At the DFT-PBEsol level, ordered CdSe0.8Te0.2 (space group R3m) shows an average volume per atom of 29.4 Å³/atom.